DFT results

With PET-OMAD-S (machine-learned potential), we obtain for N5Nb3TaV [No. 8] (-2% isotropic strain within the (001) plane) a volume per atom of 10 Å³ per atom.
With MACE-MPA-0 (machine-learned potential), we obtain for Co4FeGa3 [No. 166] (-3% isotropic strain within the (0001) plane) a volume per atom of 11 Å³ per atom.
Calculations on Y2CoPt3Si4 [P-4m2] with r²SCAN yield a C13 of 134.3 GPa, a C33 of 243.6 GPa, a C44 of 75.80 GPa, a largest local spin magnetic moment μ_spin of 1.186 Bohr magnetons, a Hill-averaged Poisson ratio of 0.324 and a polycrystalline longitudinal elastic wave velocity vl of 5.136 km s⁻¹.
With rev-vdW-DF2, we obtain for ordered Ge1.5Si1.5C2 [No. 160] (P = 1 GPa) a volume per atom of 13 Å³ per atom.
With DFT-LDA, we obtain for CsInBiH [P3m1] an E_f of -0.3 eV per atom.
With PET-OMAD-S (machine-learned potential), we obtain for AuBiTe [No. 15] (remark: doubtful: it relaxed to a cell whose proportions differ from the given one's by over 8%) an arithmetic mean of the Voigt and Reuss shear moduli of 16.55 GPa, a Hill-averaged Young's modulus of 43.42 GPa, a Hill-averaged Poisson ratio of 0.312, a polycrystalline longitudinal elastic wave velocity vl of 2.356 km s⁻¹, a polycrystalline shear wave velocity of 1.232 km s⁻¹ and an elastic Debye temperature θD of 136.6 K.
Calculations on Cd4MnS4Se [No. 82] (FM) with GGA-PBEsol yield a calculated energy gap of 0.5 eV.
Calculations on AuPt2Sc [No. 123] with HSE yield a calculated energy gap of 0.0 eV.
Calculations on MoSbF6 [R-3] with HSE yield a largest local spin magnetic moment μ_spin of 2.622 Bohr magnetons.
Calculations on AgHfZn2 [No. 225] with HSE12 yield a mean density of states in a window of roughly ±0.2 eV centred on EF of 0.383 states/eV per atom, an average Fermi velocity of 6.284 10⁵ m/s, an arithmetic mean of the Voigt and Reuss shear moduli of 41.67 GPa, a Hill-averaged Young's modulus of 110.8 GPa, a C11 of 138.3 GPa and a C12 of 92.94 GPa.
Calculations on NiRh2Cu5 [Pmmm] with r²SCAN yield an E_f of 0.1 eV per atom.
With RPA@r²SCAN, we obtain for Al4PtRu3 [No. 166] an E_f of -0.8 eV per atom.
With DFT-LDA, we obtain for CaSn2Bi2 [R-3m] (-3% biaxial strain in the (10-10) plane) a volume per atom of 29 Å³ per atom.
Calculations on NaGaTe2 [P-4m2] (+1% biaxial strain in the (001) plane) with r²SCAN yield a median energy of optical excitations of 4.587 eV, a strain energy Es of 1.042 meV atom⁻¹ and an average in-plane stress (σxx + σyy)/2 (tensile > 0) of 0.532 GPa.
With r²SCAN+D3(BJ), we obtain for ZrN2O6F2 [P-3m1] (remark: doubtful) an orientationally averaged effective hole mass (harmonic average) of 2.528 m0.
Calculations on FePt6Zn [No. 123] with r²SCAN yield a calculated energy gap of 0.0 eV.